Simulation summary

We ran r2SCAN on Be<sub>2</sub>Mn<sub>2</sub>Al<sub>3</sub>Rh<sub>5</sub>Se<sub>16</sub> (100) (P2) (remark: may be polar) and found that its surface energy is 0.77 J m-2.
When CaCuPt2O6 (Cmmm) is calculated with r²SCAN+U, the largest atomic magnetic moment is 0.60 μ_B, the saturation magnetization is 0.00 T and the ferromagnetic stabilization energy relative to the lowest competing magnetic order is -5 meV per magnetic atom.
When GaHfNbO<sub>6</sub> (P2<sub>1</sub>/c) is calculated with r²SCAN with the gap of HSE06, with independent particles, the 193 nm k value of the film is 0.91 and the film refractive index at 193 nm is 2.81.
When In<sub>3</sub>Br<sub>4</sub> (Pm-3m) is calculated with r²SCAN+rVV10, from the Fermi surface, the mean intraband plasma frequency is 3.31 eV.
When ordered AgIn<sub>0.5</sub>Al<sub>0.5</sub>Te<sub>2</sub> (P222<sub>1</sub>) is calculated with r2SCAN, the average volume per atom is 32.4 Å³ per atom.
We ran Boltzmann equation in the hybrid HSE06 on Li6TaSe4Br3 (R3) (temperature: 300) and found that its direction-averaged lattice thermal conductivity κ<sub>lat</sub> at 300 K from the HSE06 phonon BTE is 2.34 W/(m·K), its κ<sub>L</sub> along the lowest-κ direction at 300 K (HSE06, BTE) is 2.31 W/(m·K), its lattice thermal conductivity anisotropy ratio κ<sub>max</sub>/κ<sub>min</sub> at 300 K (BTE, HSE06) is 1.02, its mean relative phonon linewidth at 300 K (HSE06) is 2.8 % and its off-diagonal share of the lattice thermal conductivity at 300 K in an HSE06 BTE calculation is 6.10 %.
When Mn<sub>2</sub>Al<sub>8</sub>C<sub>5</sub> (0001) (R-3m) is calculated with r2SCAN, the surface energy is 1.17 J m-2.
When BaCuAs<sub>2</sub>O<sub>7</sub> (P2<sub>1</sub>/c) is calculated with r²SCAN+U, the largest atomic magnetic moment is 0.73 μ_B, the saturation magnetization is 0.00 T and the ferromagnetic stabilization energy relative to the lowest competing magnetic order is -2 meV per magnetic atom.
We ran r2SCAN on CuAlSi<sub>2</sub>As<sub>4</sub> (Pc) and found that its mass density is 4.40 g/cm^3, its energy above the lowest-energy combination of other phases is 11 meV atom⁻¹ and its E<sub>coh</sub> per atom is 3.77 eV per atom.
When the (0001) surface of TlBiS2 (R-3m) is calculated with r²SCAN+rVV10, the surface energy is 0.34 J m-2.
We ran r²SCANh on BiTiTaO6 (Pna21) and found that its average volume per atom is 12.2 Å³ per atom.
We ran r2SCAN on ordered CaPbZr<sub>0.5</sub>Ti<sub>1.5</sub>O<sub>6</sub> (001) (P1) (remark: may be polar) and found that its surface energy is 1.24 J m-2.